Calculated properties

gaseous TiOCl, name: chlorooxotitanium by PBE0-D3(BJ)//ωB97X-D3(BJ) (remark: not checked against measurements) → vertical ionization potential 8.69 eV, adiabatic ionization energy (AIE) 8.06 eV, vertical electron affinity (VEA) 1.46 eV, adiabatic electron affinity (AEA) 1.56 eV, anion VDE 1.65 eV